Calculated properties

Calculations on Li2TaO2 in P-3m1 with vdW-DF-cx yield an average volume per atom of 9.2 Å3/atom.
With PET-MAD-S 1.6+D3(BJ) (machine-learned potential), we obtain for ordered CuInS1.5Se0.5 in C2 a ΔHf of -0.65 eV/atom.